DFT results

compound & space group & method & formation energy from the elements [eV/atom] \\
\hline
Pd6PtCu & P4/mmm & r2SCAN & -0.03 \\
Zn$_2$PdZr & F$\bar{4}$3m, no. 216 & r2SCAN & -0.49 \\
In$_2$AuTi$_3$ & P4/mmm, no. 123 & r2SCAN & -0.33 \\
Ir$_2$V$_5$Nb & P$\bar{4}$m2, no. 115 & r2SCAN & -0.51 \\
ZrTl$_2$Si$_3$O$_9$ & P6$_3$/m, no. 176 & r2SCAN & -2.77 \\
Cs2CaPaSe4 & P2/m & r²SCAN+rVV10 & -1.82 \\
IrGe2 & C2/m & r2SCAN & -0.23 \\
Cu$_3$Sc$_2$Si & P6$_3$/mmc, no. 194 & r2SCAN & -0.46 \\
HfRhPt2 & P4/mmm & r2SCAN & -1.08 \\
AuK$_2$Sb & Cmcm, no. 63 & r²SCAN+rVV10 & -0.58 \\
C$_2$H$_4$N$_{12}$ & P2$_1$/c, no. 14 & r²SCAN+rVV10 & 0.35 \\
RuMn$_5$Ti$_6$ & Immm, no. 71 & r2SCAN & -0.24 \\
V4NiRu5 & P4/mmm & r2SCAN & -0.25 \\
Rb6AuI3Cl2 & C2/m & r²SCAN+rVV10 & -1.63 \\
Ga$_2$Au$_3$Cu & Pmmn, no. 59 & r2SCAN & -0.12 \\
Pd$_9$MoMg$_2$ & P4/mmm, no. 123 & r2SCAN & -0.34 \\